{"formula": "diamond (carbon)", "case": "substitutional vanadium dopant, defect charge +1, V relaxes away from the ideal site", "xc": "DFT-HSE06", "remark": "from a small supercell, whose images affect the defect strongly", "distance from V to C (the 3 nearest C among the neighbors of V and of its starting site) [Å]": 1.74, "stretching force constant between V and C (the 3 nearest C among the neighbors of V and of its starting site) [eV/Å²]": 34.0, "distance from V to C (the 4th nearest C among the neighbors of V and of its starting site) [Å]": 2.06, "stretching force constant between V and C (the 4th nearest C among the neighbors of V and of its starting site) [eV/Å²]": 9.7}
{"formula": "4H-carborundum", "sg": "P6_3mc", "case": "vanadium on the carbon site, 4H phase, k site of the C sublattice, net charge +3, off-center relaxation of V to a vacancy–interstitial-type geometry", "xc": "DFT-r2SCAN", "distance from V to C (the 3 nearest C among the neighbors of V and of its starting site) [Å]": 2.01, "stretching force constant between V and C (the 3 nearest C among the neighbors of V and of its starting site) [eV/Å²]": 9.9, "distance from V to Si (the 3 nearest Si among the neighbors of V and of its starting site) [Å]": 2.27, "stretching force constant between V and Si (the 3 nearest Si among the neighbors of V and of its starting site) [eV/Å²]": 13.5, "distance from V to Si (the 4th nearest Si among the neighbors of V and of its starting site) [Å]": 3.44, "stretching force constant between V and Si (the 4th nearest Si among the neighbors of V and of its starting site) [eV/Å²]": -1.5}